1. Rh5Ti4Mg in P4/mmm: PET-OMat-S (machine-learned potential) second-order elastic constant C11 152.8 GPa, second-order elastic constant C12 182.0 GPa, second-order elastic constant C13 131.0 GPa, second-order elastic constant C33 193.9 GPa, second-order elastic constant C44 57.42 GPa
2. KHBr2 in P63/mmc: MACE-MPA-0+D3(BJ) (machine-learned potential) second-order elastic constant C11 12.65 GPa, second-order elastic constant C12 8.33 GPa, second-order elastic constant C13 12.26 GPa, second-order elastic constant C33 27.13 GPa, second-order elastic constant C44 -0.79 GPa
3. Zr2Mo2C3 in R3m: PET-OMAD-S (machine-learned potential) second-order elastic constant C11 364.8 GPa, second-order elastic constant C12 124.9 GPa, second-order elastic constant C13 158.5 GPa, second-order elastic constant C33 350.7 GPa, second-order elastic constant C44 -5.08 GPa
4. Mg3SnSe4 in I-42m: PET-OMAD-S (machine-learned potential) second-order elastic constant C11 50.38 GPa, second-order elastic constant C12 37.56 GPa, second-order elastic constant C13 35.25 GPa, second-order elastic constant C33 50.39 GPa, second-order elastic constant C44 -2.62 GPa
5. BiLaO4 in I41/a: SevenNet-0 (machine-learned potential) second-order elastic constant C11 155.2 GPa, second-order elastic constant C12 104.2 GPa, second-order elastic constant C13 62.74 GPa, second-order elastic constant C33 126.2 GPa, second-order elastic constant C44 10.99 GPa
6. Nb8Ta in I4/mmm: SevenNet-l3i5 (machine-learned potential) second-order elastic constant C11 229.9 GPa, second-order elastic constant C12 153.3 GPa, second-order elastic constant C13 153.4 GPa, second-order elastic constant C33 228.3 GPa, second-order elastic constant C44 -1.43 GPa
7. AgLiCs2Br4 in P4mm: MACE-MPA-0 (machine-learned potential) second-order elastic constant C11 16.54 GPa, second-order elastic constant C12 20.02 GPa, second-order elastic constant C13 5.15 GPa, second-order elastic constant C33 19.57 GPa, second-order elastic constant C44 3.59 GPa
8. InNi2Co2Sb in P-6m2: SevenNet-0 (machine-learned potential) (remark: not the ground state) second-order elastic constant C11 145.9 GPa, second-order elastic constant C12 167.1 GPa, second-order elastic constant C13 92.39 GPa, second-order elastic constant C33 262.0 GPa, second-order elastic constant C44 -8.97 GPa
9. InBaP in P4/nmm: PET-MAD-S 1.6 (machine-learned potential) second-order elastic constant C11 51.86 GPa, second-order elastic constant C12 34.40 GPa, second-order elastic constant C13 9.86 GPa, second-order elastic constant C33 83.77 GPa, second-order elastic constant C44 -18.85 GPa
10. B2 MgPd: PET-OMAD-S (machine-learned potential) second-order elastic constant C11 91.06 GPa, second-order elastic constant C12 100.3 GPa, second-order elastic constant C44 62.77 GPa
11. GeGa2Te4 in I-4: DFT-PBEsol (remark: doubtful: the cell is unstable against strain in DFT) second-order elastic constant C11 33.98 GPa, second-order elastic constant C12 13.96 GPa, second-order elastic constant C13 23.96 GPa, second-order elastic constant C33 28.43 GPa, second-order elastic constant C44 -8.99 GPa
12. KRb2TiCl6 in R-3: DFT-PBEsol second-order elastic constant C11 29.08 GPa, second-order elastic constant C12 16.30 GPa, second-order elastic constant C13 11.83 GPa, second-order elastic constant C33 23.48 GPa, second-order elastic constant C44 3.30 GPa, largest normal-mode wavenumber at the simulation cell's Brillouin-zone center 298.4 cm-1
13. Ti2FeSi2 in P4/mbm: MACE-MPA-0 (machine-learned potential) second-order elastic constant C11 163.8 GPa, second-order elastic constant C12 192.6 GPa, second-order elastic constant C13 129.5 GPa, second-order elastic constant C33 228.3 GPa, second-order elastic constant C44 112.5 GPa
14. Zn5Pd4Zr in P4/mmm: DFT-PBEsol (remark: doubtful: the cell is unstable against strain in DFT) second-order elastic constant C11 144.2 GPa, second-order elastic constant C12 170.9 GPa, second-order elastic constant C13 137.9 GPa, second-order elastic constant C33 184.6 GPa, second-order elastic constant C44 86.03 GPa
15. ZnRu5Nb4 in P4/mmm: MACE-MPA-0 (machine-learned potential) second-order elastic constant C11 216.7 GPa, second-order elastic constant C12 222.2 GPa, second-order elastic constant C13 171.9 GPa, second-order elastic constant C33 270.2 GPa, second-order elastic constant C44 61.29 GPa
16. Ti8Nb in I4/mmm: PET-OMAD-S (machine-learned potential) (remark: doubtful: it relaxed to a cell whose proportions differ from the given one's by over 8%) second-order elastic constant C11 117.9 GPa, second-order elastic constant C12 119.9 GPa, second-order elastic constant C13 85.52 GPa, second-order elastic constant C33 120.1 GPa, second-order elastic constant C44 41.50 GPa
17. Cs3Ag2Cl3Br2 in I4/mmm: PET-OMAD-S (machine-learned potential) (remark: doubtful: the cell is unstable against strain in DFT) second-order elastic constant C11 16.26 GPa, second-order elastic constant C12 26.57 GPa, second-order elastic constant C13 12.66 GPa, second-order elastic constant C33 37.82 GPa, second-order elastic constant C44 3.62 GPa
18. PbTe3 in P4/nmm: PET-OMAD-S (machine-learned potential) second-order elastic constant C11 60.60 GPa, second-order elastic constant C12 52.65 GPa, second-order elastic constant C13 25.49 GPa, second-order elastic constant C33 78.94 GPa, second-order elastic constant C44 -0.02 GPa
19. Al2PtBa2 in R-3m: PET-OMAD-S (machine-learned potential) second-order elastic constant C11 84.46 GPa, second-order elastic constant C12 32.75 GPa, second-order elastic constant C13 -2.06 GPa, second-order elastic constant C33 45.08 GPa, second-order elastic constant C44 -4.01 GPa
20. SnZr3 in Pm-3m: PET-MAD-S 1.6 (machine-learned potential) second-order elastic constant C11 90.14 GPa, second-order elastic constant C12 94.16 GPa, second-order elastic constant C44 50.89 GPa
21. Au2YMg2 in I4/mmm: PET-OMat-S (machine-learned potential) second-order elastic constant C11 72.65 GPa, second-order elastic constant C12 74.36 GPa, second-order elastic constant C13 63.31 GPa, second-order elastic constant C33 123.3 GPa, second-order elastic constant C44 20.39 GPa
22. Fe5Ga2Al in I4/mmm: PET-OMat-S (machine-learned potential) second-order elastic constant C11 210.1 GPa, second-order elastic constant C12 -36.18 GPa, second-order elastic constant C13 106.8 GPa, second-order elastic constant C33 181.5 GPa, second-order elastic constant C44 93.11 GPa
23. Au5Hf3 in P4/mmm: MACE-MPA-0 (machine-learned potential) second-order elastic constant C11 152.4 GPa, second-order elastic constant C12 160.2 GPa, second-order elastic constant C13 125.8 GPa, second-order elastic constant C33 223.5 GPa, second-order elastic constant C44 54.31 GPa
24. AgPd5Mn4 in P4/mmm: PET-OMat-S (machine-learned potential) (remark: not the ground state) second-order elastic constant C11 123.9 GPa, second-order elastic constant C12 133.7 GPa, second-order elastic constant C13 113.7 GPa, second-order elastic constant C33 139.0 GPa, second-order elastic constant C44 74.55 GPa